First-principles data

| Formula | Space group | Functional | Result |
|---|---|---|---|
| YHf3Al8 | R3m | r²SCAN | yttrium 4d occupation number per atom 2.4; band center ε_4d − E_F of occupied Y states -2.25 eV; hafnium 5d occupation number per atom 3.1; band center ε_5d − E_F of occupied Hf states -2.02 eV; aluminum 3p occupation number per atom 2.3; band center ε_3p − E_F of occupied Al states -3.90 eV |
| NbK2Si6O15 | P-1, no. 2 | r²SCAN | oxygen 2p occupation number per atom 5.0; O 2p-band center vs. VBM (occupied states) -6.36 eV |
| Ti3Mn | Immm | r²SCAN | titanium 3d occupation number per atom 2.9; band center ε_3d − E_F of occupied Ti states -1.55 eV; manganese 3d occupation number per atom 6.1; band center ε_3d − E_F of occupied Mn states -1.47 eV |
| CsI3 | Pnma, no. 62 | r²SCAN+rVV10 | cesium 5p occupation number per atom 6.0; Cs 5p-band center vs. VBM (occupied states) -7.25 eV; iodine 5p occupation number per atom 5.2; I 5p-band center vs. VBM (occupied states) -1.36 eV |
| Li2ScNpO6 | R3 | r²SCAN | scandium 3d occupation number per atom 1.1; Sc 3d-band center vs. VBM (occupied states) -2.58 eV; neptunium 6d occupation number per atom 1.7; Np 6d-band center vs. VBM (occupied states) -3.43 eV; neptunium 5f occupation number per atom 3.5; Np 5f-band center vs. VBM (occupied states) -2.09 eV |
| Sn2AuPd4Ca | R-3m, no. 166 | r²SCAN | palladium 4d occupation number per atom 9.5; band center ε_4d − E_F of occupied Pd states -3.06 eV; gold 5d occupation number per atom 9.7; band center ε_5d − E_F of occupied Au states -4.47 eV; tin 5s occupation number per atom 1.5; band center ε_5s − E_F of occupied Sn states -7.91 eV |
| Bi2Sr8Sb3 | Cmmm, no. 65 | r²SCAN+rVV10 | antimony 5p occupation number per atom 4.9; band center ε_5p − E_F of occupied Sb states -2.37 eV |
| Ni6ZnB2 | Immm | r²SCAN | nickel 3d occupation number per atom 8.9; band center ε_3d − E_F of occupied Ni states -2.12 eV; zinc 3d occupation number per atom 9.9; band center ε_3d − E_F of occupied Zn states -7.56 eV; boron 2p occupation number per atom 2.8; band center ε_2p − E_F of occupied B states -5.34 eV |
| Au2RhLa | C2/c, no. 15 | r²SCAN | gold 5d occupation number per atom 9.6; band center ε_5d − E_F of occupied Au states -4.54 eV |
| AuSbI4 | C2/c, no. 15 | r²SCAN+rVV10 | gold 5d occupation number per atom 9.7; Au 5d-band center vs. VBM (occupied states) -2.44 eV; antimony 5s occupation number per atom 2.0; Sb 5s-band center vs. VBM (occupied states) -8.25 eV; antimony 5p occupation number per atom 2.4; iodine 5p occupation number per atom 5.2 |
| In2Zn4Sr3 | C2/m, no. 12 | r²SCAN | zinc 3d occupation number per atom 10; band center ε_3d − E_F of occupied Zn states -7.22 eV; indium 5s occupation number per atom 1.6; band center ε_5s − E_F of occupied In states -5.26 eV; indium 5p occupation number per atom 3.4; band center ε_5p − E_F of occupied In states -1.55 eV |
| AlSc4Ge7 | I-4m2, no. 119 | r²SCAN | scandium 3d occupation number per atom 2.0; band center ε_3d − E_F of occupied Sc states -1.90 eV; aluminum 3p occupation number per atom 2.0; band center ε_3p − E_F of occupied Al states -3.85 eV; germanium 4s occupation number per atom 1.4; band center ε_4s − E_F of occupied Ge states -8.30 eV |
| K3NiNp2O9 | P3m1 | r²SCAN+U | neptunium 5f occupation number per atom 3.5; Np 5f-band center vs. VBM (occupied states) -1.99 eV; oxygen 2p occupation number per atom 4.7; O 2p-band center vs. VBM (occupied states) -2.26 eV |
| MnPd3O8 | R-3m | r²SCAN | manganese 3d occupation number per atom 4.8; Mn 3d-band center vs. VBM (occupied states) -3.06 eV; palladium 4d occupation number per atom 7.9; Pd 4d-band center vs. VBM (occupied states) -3.44 eV; oxygen 2p occupation number per atom 4.7; O 2p-band center vs. VBM (occupied states) -2.97 eV |
| IrNiSrB2 | I-4m2, no. 119 | r²SCAN | nickel 3d occupation number per atom 8.8; band center ε_3d − E_F of occupied Ni states -2.81 eV; iridium 5d occupation number per atom 7.9; band center ε_5d − E_F of occupied Ir states -4.43 eV; boron 2p occupation number per atom 2.7; band center ε_2p − E_F of occupied B states -3.87 eV |
| BaCuAgGe2 | I-4m2 | r²SCAN | germanium 4s occupation number per atom 1.6; band center ε_4s − E_F of occupied Ge states -8.34 eV; germanium 4p occupation number per atom 3.4; band center ε_4p − E_F of occupied Ge states -2.45 eV |
| RhPd3Sn4 | Pm | r²SCAN | tin 5p occupation number per atom 2.5; band center ε_5p − E_F of occupied Sn states -3.38 eV |
| C8H18Cl4N2O4Pt | P2_1/c, no. 14 | r²SCAN+rVV10 | nitrogen 2p occupation number per atom 3.4; N 2p-band center vs. VBM (occupied states) -8.32 eV; hydrogen 1s occupation number per atom 0.6; H 1s-band center vs. VBM (occupied states) -6.41 eV; platinum 5d occupation number per atom 8.6; Pt 5d-band center vs. VBM (occupied states) -1.57 eV |
| C8H13CuN5O7 | P-1, no. 2 | r²SCAN+rVV10 | nitrogen 2p occupation number per atom 3.5; N 2p-band center vs. VBM (occupied states) -5.00 eV; hydrogen 1s occupation number per atom 0.5; H 1s-band center vs. VBM (occupied states) -6.61 eV |
| Sn6In2Mg | C2/m, no. 12 | r²SCAN | indium 5s occupation number per atom 1.1; band center ε_5s − E_F of occupied In states -6.09 eV; indium 5p occupation number per atom 1.9; band center ε_5p − E_F of occupied In states -3.32 eV; tin 5s occupation number per atom 1.4; band center ε_5s − E_F of occupied Sn states -7.69 eV |
| TaInMg2O6 | R3, no. 146 | r²SCAN | indium 5s occupation number per atom 0.5; In 5s-band center vs. VBM (occupied states) -4.90 eV; indium 5p occupation number per atom 0.7; In 5p-band center vs. VBM (occupied states) -3.24 eV; tantalum 5d occupation number per atom 2.3; Ta 5d-band center vs. VBM (occupied states) -3.47 eV |
| Ga2Ni4Sc | Fmmm, no. 69 | r²SCAN | gallium 4p occupation number per atom 2.5; band center ε_4p − E_F of occupied Ga states -3.85 eV |
| ZnBaNa2Sb2 | Pmc2_1, no. 26 | r²SCAN+rVV10 | barium 5p occupation number per atom 6.0; Ba 5p-band center vs. VBM (occupied states) -13.38 eV; zinc 3d occupation number per atom 10; Zn 3d-band center vs. VBM (occupied states) -7.20 eV; antimony 5s occupation number per atom 1.8; Sb 5s-band center vs. VBM (occupied states) -8.66 eV |
| Cr3NiIr4 | I4/mmm | r²SCAN | chromium 3d occupation number per atom 5.0; band center ε_3d − E_F of occupied Cr states -2.21 eV; nickel 3d occupation number per atom 8.7; band center ε_3d − E_F of occupied Ni states -2.27 eV; iridium 5d occupation number per atom 7.9; band center ε_5d − E_F of occupied Ir states -3.44 eV |